formula, case, theory, remark, result
β-Si₃N₄(0001) with NH₂ and NH coverages of 6.0 and 6.0 nm⁻², "band of the antisymmetric N-H stretch of hydrogen-bonded NH2 bonded to Si (the higher in wavenumber of 2 such; one mode per cell) at the reacting site after the step N-MoF5* + N2H4 → N-MoF4(NHNH2)* + HF (earlier: MoF6 binds at N-H and loses F as HF; one surface proton had also moved), lateral cell size 1.5 nm²", GGA-PBEsol, such values missed their lab check in r2SCAN+rVV10; the product may have lower forms, harmonic wavenumber 3545 cm-1
Si, "Sb substitutional paired with interstitial C, charge -1, Cs symmetry, local vibrational mode: the highest of 3", HSE06 at r2SCAN's lattice, -, "harmonic wavenumber (64-site cell, one k-point) 1057 cm-1"
hydroxyl-bearing (111) face of In₂O₃ (bixbyite structure) with 3.4 OH per nm² in bridging sites, "band of the antisymmetric Hf-Cl stretch of Cl bonded to Hf (mixed with the skeletal bend at In bonded to six O; the higher in wavenumber of 2 such; one mode per cell) at the reacting site after the step O-H* + HfCl4 → O-HfCl3* + HCl, lateral cell size 1.8 nm²", rev-vdW-DF2, "such values missed their lab check in r2SCAN+rVV10; noisy force constants; the product may have lower forms; less sure, as it couples to atoms that were held", harmonic wavenumber 360 cm-1
amorphous SiO2 with 4.1 OH per nm², "band of the symmetric C-H stretch of CH3 bonded to Si (2 modes per cell) at the reacting site after the step O-H* + O-SiMe2(NMe2)* → (O)2SiMe2* + HNMe2 (earlier: SiMe2(NMe2)2 binds at O-H and loses NMe2 as HNMe2), 1.5 nm² cell", r2SCAN+rVV10, "such values missed their lab check in r2SCAN+rVV10; one small patch, and a learned potential made the glass; the product may have lower forms", harmonic wavenumber (intensity-weighted mean) 3023 cm-1; anharmonic wavenumber (Morse estimate) 2897 cm-1; harmonic wavenumber with D in place of H 2173 cm-1
gaseous TeO(OH)⁺, "singlet, cation of: hydroxooxotellurium", ωB97X-D3(BJ), -, harmonic wavenumber (mode 1 of 6 in ascending order) 267 cm-1; harmonic wavenumber (mode 2 of 6 in ascending order) 510 cm-1; harmonic wavenumber (mode 3 of 6 in ascending order) 762 cm-1; harmonic wavenumber (mode 4 of 6 in ascending order) 882 cm-1; harmonic wavenumber (mode 5 of 6 in ascending order) 1008 cm-1; harmonic wavenumber (mode 6 of 6 in ascending order) 3714 cm-1
"hydrogen-terminated Si₀.₅Ge₀.₅(100) (2×1 reconstruction, one hydrogen atom at each end of every dimer)", "band of the symmetric C-H stretch of CH3 bonded to N (6 modes per cell) at the reacting site after the step Si-H* + Hf(NMe2)4 → Si-Hf(NMe2)3* + HNMe2, lateral cell size 1.2 nm²", rev-vdW-DF2, one random arrangement of the alloy; the product may have lower forms, harmonic wavenumber (intensity-weighted mean) 2860 cm-1
Ge(001)-2×1 with adsorbed H on all spectator sites, "band of the antisymmetric Ge-H stretch of GeH3 bonded to Ge (2 modes per cell) at the reacting site before the step GeH3* → GeH* + H2(g) (at the two atoms of one dimer (Ge-GeH3 and Ge-H)), lateral cell size 2.6 nm²", GGA-PBEsol, -, harmonic wavenumber (intensity-weighted mean) 2084 cm-1
AlN(101̄0) surface with each top-layer Al capped by one NH₂ and each top-layer N by one H, "band of the symmetric N-H stretch of NH2 bonded to Al and Hf (one mode per cell) at the reacting site after the step N-H* + HfCl4 → N-HfCl3* + HCl, lateral cell size 0.9 nm²", r2SCAN+rVV10, noisy force constants; the product may have lower forms, harmonic wavenumber 3398 cm-1; anharmonic wavenumber (Morse estimate) 3238 cm-1; harmonic wavenumber with D in place of H 2458 cm-1
gaseous PbS2, name: lead disulfide, ωB97X-D3(BJ), -, harmonic wavenumber (mode 1 of 4 in ascending order) 98 cm-1; harmonic wavenumber (mode 2 of 4 in ascending order) 98 cm-1; harmonic wavenumber (mode 3 of 4 in ascending order) 441 cm-1; harmonic wavenumber (mode 4 of 4 in ascending order) 507 cm-1
alpha-Al₂O₃, "F-on-O substitution paired with interstitial H, charge 0, C1 symmetry, local vibrational mode: the 3rd highest of 3", HSE06 at r2SCAN's lattice, -, "harmonic wavenumber (80-site cell, one k-point) 1032 cm-1"
GaN (gallium nitride), "vacancy on the N sublattice paired with interstitial H, charge 0, Cs symmetry, local vibrational mode: the 3rd highest of 3, a bend or wag of H across its bonds to Ga and Ga", RPBE at r2SCAN's lattice, -, harmonic wavenumber 760 cm-1
"hydroxylated monoclinic HfO2(-111), with 2.3 terminal OH and 2.3 bridging OH per nm²", "band of the bend of OH bonded to two Hf (the 2nd highest in wavenumber of 5 such; one mode per cell) at the reacting site after the step O-H* + HfBr4 → O-HfBr3* + HBr, 1.3 nm² cell", rev-vdW-DF2, such values missed their lab check in r2SCAN+rVV10; the product may have lower forms, harmonic wavenumber 933 cm-1
gaseous SrH2, name: strontium dihydride, ωB97X-D3(BJ), -, harmonic wavenumber (mode 1 of 3 in ascending order) 284 cm-1; harmonic wavenumber (mode 2 of 3 in ascending order) 1165 cm-1; harmonic wavenumber (mode 3 of 3 in ascending order) 1238 cm-1
GaAs (gallium arsenide), "Si-on-Ga substitution paired with interstitial H, charge 0, C3v symmetry, local vibrational mode: the 2nd highest of 3, a bend or wag of H across its bond to Si, 2-fold degenerate", PBEsol at r2SCAN's lattice, -, "harmonic wavenumber (64-site cell, one k-point) 831 cm-1"
4H-SiC, "P-on-Si substitution paired with interstitial N, 4H polytype, charge 0, Cs symmetry, local vibrational mode: the highest of 3, an asymmetric C-N-P stretch", PBEsol at r2SCAN's lattice, -, harmonic wavenumber 1360 cm-1
rutile TiO₂, "interstitial H paired with interstitial H, charge +2, C1 symmetry, local vibrational mode: the 3rd highest of 4, a bend or wag of H across its bond to O", r²SCAN, the perfect host has unstable modes in r2SCAN, harmonic wavenumber 1070 cm-1; harmonic wavenumber (¹⁸O in place of ¹⁶O at an O 0.98 Å from the defect's H) 1068 cm-1
"amorphous Si2N2O with 1.7 NH2, 3.4 OH and 3.4 NH per nm²", "band of the N-H stretch of NH bonded to two Si (2 modes per cell), 1.2 nm² cell", rev-vdW-DF2, "such values missed their lab check in r2SCAN+rVV10; one small patch, and a learned potential made the glass", harmonic wavenumber (intensity-weighted mean) 3413 cm-1
gaseous PtOF2⁻, "doublet, anion of: difluorooxoplatinum", ωB97X-D3(BJ), -, harmonic wavenumber (mode 1 of 6 in ascending order) 93 cm-1; harmonic wavenumber (mode 2 of 6 in ascending order) 183 cm-1; harmonic wavenumber (mode 3 of 6 in ascending order) 308 cm-1; harmonic wavenumber (mode 4 of 6 in ascending order) 500 cm-1; harmonic wavenumber (mode 5 of 6 in ascending order) 574 cm-1; harmonic wavenumber (mode 6 of 6 in ascending order) 870 cm-1